With HSE, we obtain for Pt at the Al position in InAlP<sub>2</sub> (P-4m2, no. 115) (using elemental reference phases for the atomic chemical potentials) (remark: a hybrid suits this metal reservoir poorly; not checked against measurements) a formation energy with the Fermi level at midgap of 1.88 eV, a stable charge state q at midgap E<sub>F</sub> of -1 e, a formation energy in the +1 charge state with the Fermi level at the valence band maximum of 1.71 eV, a formation energy in the 0 charge state with the Fermi level at the valence band maximum of 2.12 eV, a formation energy in the -1 charge state with the Fermi level at the valence band maximum of 3.01 eV and a formation energy in the -2 charge state with the Fermi level at the valence band maximum of 4.82 eV.
With r2SCAN on HSE06 geometries, we obtain for the complex formed by Si at the Hf position and H at an interstitial site in HfZrO<sub>4</sub> (Pc, no. 7) (polar orthorhombic phase, Hf and Zr in alternate (001) planes, charge 0, spin 1/2, about C1 symmetry, nucleus: Si with 3 O at 1.64 to 1.66 Å, part of the defect and with the most spin) (remark: this charge is never the stable one; the isotropic part lacks core polarization) a ²⁹Si a<sub>iso</sub> of -1080 MHz and an anisotropic HF interaction constant b for ²⁹Si (defined by A∥ = a + 2b) of -55.4 MHz.